Simulation summary

[r²SCAN+rVV10] La2AuSb4 in No. 115: nearest neighbours (Au–Sb) = 2.70 Å, nearest neighbours (Sb–Sb) = 3.18 Å, nearest neighbours (La–Au) = 3.30 Å
[r2SCAN] Sc6Ga2C in No. 123: formation energy = -0.58 eV/atom
[r²SCAN shifted to the HSE06 gap] BaBiF7 in Pa-3: onset of direct absorption at 10 per μm = 4.82 eV, direct absorption at 589 nm = 0.00 per μm, efficiency of an ideal solar cell 0.5 μm thick by direct absorption = 0.0 %
[HSE06] AmIBr in No. 62: calculated least direct gap = 2.10 eV
[r²SCAN+rVV10] PtRh5Te12 in C2/m: volume = 25.1 Å³/atom
[r2SCAN] TaP2O7 in No. 4: mean Bader charge (Ta) = 2.75 e, mean Bader charge (P) = 3.90 e, mean Bader charge (O) = -1.51 e
[r²SCAN shifted to the HSE06 gap] Zn2SiF8 in No. 12: refractive index at 589 nm (along b) = 1.46, refractive index at 589 nm (at 36° from a) = 1.47, refractive index at 589 nm (at 37° from c) = 1.47
[r2SCAN] TiAl3-type Pd3In in I4/mmm: states at the Fermi level per eV per atom of its element (Pd 4d) = 0.27, states at the Fermi level per eV per atom of its element (In 5s) = 0.070, states at the Fermi level per eV per atom of its element (In 5p) = 0.29
[r2SCAN] BaIrSbO6 in No. 149: Neel temperature = 52 K, mean field temperature = 69 K, Curie Weiss temperature = 40 K, magnon bandwidth = 25 meV, fastest magnon speed = 4.5 km/s, slowest magnon speed = 3.2 km/s
[r2SCAN] InTi3N2 in No. 194: states at the Fermi level = 0.54 per eV per atom
[r²SCAN+U] InV(PO4)2 in No. 12: hole mass (at 5° from the normal to the bc plane) = 8.7 m_e, hole mass (along b) = 18 m_e
[r²SCAN+rVV10 shifted to the HSE06 gap] Rb8O3Cl2 in No. 12: calculated onset above band gap = 0.30 eV, onset of direct absorption at 10 per μm = 3.38 eV, direct absorption at 589 nm = 0.13 per μm, efficiency of an ideal solar cell 0.5 μm thick by direct absorption = 15.9 %